vacant O site in amorphous In–Ga oxide (In:Ga = 2:1), 180-atom model no. 1, E<sub>F</sub> = E<sub>CBM</sub>, chemical potential from ½O<sub>2</sub> | hybrid DFT (HSE06) (remark: a learned potential made the glass; not checked against measurements) | formation energy at the most stable site (charge +2) 1.58 eV | formation energy at the most stable site (charge 0) 2.47 eV
an O vacancy in amorphous In-Ga oxide (In:Ga = 1:5), 180-atom sample no. 8, Fermi level at the conduction band minimum, against ½O2 | HSE06 (relaxed in HSE06) (remark: a learned potential made the glass; not checked against measurements) | formation energy at the most stable site (charge +2) 2.64 eV | formation energy at the most stable site (charge 0) 2.68 eV
H interstitial in amorphous In-Ga-Zn-O (In:Ga:Zn = 1:4:1), 174-atom model no. 2, E<sub>F</sub> = E<sub>CBM</sub>, chemical potential from ½H<sub>2</sub> | HISS (remark: a learned potential made the glass; not checked against measurements) | formation energy at the most stable site (charge +1) -0.26 eV | formation energy at the most stable site (charge -1, counting only the hydride at -1) 0.12 eV | formation energy at the most stable site (charge -1, as a hydroxyl beside two trapped electrons) -0.63 eV
V_O in a-Ga<sub>2</sub>O<sub>3</sub>, 180-atom model no. 1, E<sub>F</sub> = E<sub>CBM</sub>, chemical potential from ½O<sub>2</sub> | HSE06 (relaxed in HSE06) (remark: a learned potential made the glass; not checked against measurements) | formation energy at the most stable site (charge +2) 3.72 eV | formation energy at the most stable site (charge 0) 3.09 eV
H_i in amorphous InGaZnO<sub>4</sub> with a low mass density of 5.24 g/cm³, 168-atom model no. 7, E<sub>F</sub> = E<sub>CBM</sub>, chemical potential from ½H<sub>2</sub> | hybrid DFT (HSE06) (remark: a learned potential made the glass; not checked against measurements) | formation energy at the most stable site (charge +1) -0.87 eV | formation energy at the most stable site (charge -1, counting only the hydride at -1) 0.39 eV
H interstitial in amorphous In-Ga-Zn-O (In:Ga:Zn = 1:2:1), 171-atom model no. 4, E<sub>F</sub> = E<sub>CBM</sub>, chemical potential from ½H<sub>2</sub> | DD-PBE0 (remark: a learned potential made the glass; not checked against measurements; includes a lasting rearrangement of the glass) | formation energy at the most stable site (charge -1, as a hydroxyl beside two trapped electrons) 0.07 eV
oxygen vacancy in amorphous In–Ga–Zn–O (In:Ga:Zn = 2:1:1), 171-atom model no. 1, E<sub>F</sub> = E<sub>CBM</sub>, chemical potential from ½O<sub>2</sub> | HSE06 (relaxed in HSE06) (remark: a learned potential made the glass; not checked against measurements; corrected for the glass's own relaxation) | formation energy at the most stable site (charge +2) 2.17 eV
H interstitial in amorphous In-Ga-Zn-O (In:Ga:Zn = 2:1:2), 161-atom model no. 5, E<sub>F</sub> = E<sub>CBM</sub>, chemical potential from ½H<sub>2</sub> | DFT (r2SCAN) (remark: a learned potential made the glass; not checked against measurements; the trap may ionise in a larger cell; includes a lasting rearrangement of the glass) | formation energy at the most stable site (charge -1, as a hydroxyl beside two trapped electrons) 0.68 eV